Computed values

Au$_2$In$_2$SnSb in R3m, no. 160
functional: DFT-PBEsol
E$_f$: -0.15 eV per atom

TiCrNb$_2$C$_4$ in C2/m, no. 12
functional: MACE-MPA-0 (machine-learned potential)
E$_f$: -0.47 eV per atom

Pt$_2$ZnGe$_2$ in P$\bar{3}$m1, no. 164
functional: DFT (r2SCAN)
E$_f$: -0.33 eV per atom

NbMo2Te6 in C2/m
functional: r2SCAN+rVV10
remark: doubtful: it includes the strain energy of another functional's geometry
E$_f$: -0.28 eV per atom

TaMo$_3$Se$_6$Te$_2$ in P$\bar{6}$m2, no. 187
functional: r2SCAN+D3(BJ)
remark: doubtful: it includes the strain energy of another functional's geometry
E$_f$: -0.62 eV per atom

calcium metaantimonate (CaSb$_2$O$_6$) in P4/mmm, no. 123
functional: DFT (r2SCAN)
E$_f$: -1.98 eV per atom

NbZrCoSi$_2$ in C2/m, no. 12
functional: DFT-PBEsol
E$_f$: -0.87 eV per atom

Pb$_5$CdSeTe$_5$ in P3m1, no. 156
functional: DFT (r2SCAN)
E$_f$: -0.51 eV per atom